Calculated properties

[rev-vdW-DF2] the reaction SiHCl3* → SiCl3* + H* on Si-terminated C54-TiSi2(111) (remark: this method missed its lab check; an earlier saddle may be higher; only an estimate, as no saddle converged; the top lies below the separated reactants or products): apparent activation barrier, referenced to the gas-phase reactant = -0.41 eV
[HSE06-D3//r2SCAN+rVV10] Zr(NMe2)4 adsorbed on α-quartz SiO2(0001) with 9.7 geminal silanols per nm², molecular adsorption, coverage 0.70 nm⁻² (remark: the same calculation in r2SCAN+rVV10 missed its lab check; at best metastable, as a reacted form is lower in r2SCAN+rVV10): binding energy to the surface (negative if bound) = -0.77 eV
[DFT-r2SCAN] a-InGaZnO₄ obtained at a quenching rate of 3 K ps⁻¹, In atom (neighbours O at 2.06, 2.07, 2.09, 2.19 and 2.23 Å; nearest metal Zn at 3.00 Å), non-defective cell, melt-quench realization 2 (remark: not checked against measurements; a learned potential made the glass): In 1s binding energy shift in the initial-state approximation, relative to the In mean in the pristine film = -0.09 eV
[r2SCAN+rVV10] a shorted capacitor of polar (Pca21) Hf0.5Zr0.5O2 (001) between TaN(001) electrodes, 8 cation planes thick, ordered alloy, rock-salt TaN strained to fit the film, abrupt single-domain model, polarization counted from cubic fluorite, at the interface that the polarization points toward (remark: not checked against measurements; the electrode is strained by up to 6.9%): N_contacts/A for Hf(film)–N(electrode) = 3.8 per nm², minimum Hf(film)–N(electrode) interatomic distance d_min = 2.28 Å, average Hf(film)–N(electrode) contact distance = 2.29 Å, N_contacts/A for Hf(film)–Ta(electrode) = 13.3 per nm², minimum Hf(film)–Ta(electrode) interatomic distance d_min = 3.07 Å, average Hf(film)–Ta(electrode) contact distance = 3.40 Å
[DFT-r2SCAN] InP (indium phosphide) in F4̄3m, pure shear stress on the (111) plane in the [11̄0] direction (remark: not checked against measurements): shear strain (engineering) at peak stress = 31.5 %
[RPBE-D3//r2SCAN+rVV10] AlCl3 adsorbed on AlN(0001), with NH2 on three in four of the top Al atoms and NH3 on the rest, coverage 1.00 per nm², intact (remark: not checked against measurements; the slab has an unscreened polarization field; counts from the monomer, though the vapour can be largely dimers): binding energy to the surface (negative if bound) = -2.19 eV
[LAK on r2SCAN geometries] amorphous In-Zn oxide (In:Zn = 1:3), In atom (bonded to 6 O at 2.10 to 2.63 Å), defect-free, quenched sample 3 (remark: such values missed their lab check, which had only other elements; a learned potential made the glass): C_Q (e²qQ/h) of ¹¹⁵In = 236 MHz
[harmonic transition-state theory on optB88-vdW//rev-vdW-DF2] MoOF* dissociation to MoF* + O* on N/Mo(110) with 7.1 N atoms/nm², 1.12 nm² surface supercell (remark: the same calculation in rev-vdW-DF2 missed its lab check on clean surfaces' barriers; the layer rearranges into a higher form than its reference, and a lower one may exist; the barrier may be too high, as the path starts above the reactants' lowest state; the saddle has no imaginary mode on a rigid slab): 200 °C forward rate constant, log10(k/s⁻¹) = 8.4, 300 °C forward rate constant, log10(k/s⁻¹) = 9.1, 400 °C forward rate constant, log10(k/s⁻¹) = 9.6, 300 °C reverse rate constant per site at unit coverages, log10(k/s⁻¹) = 4.0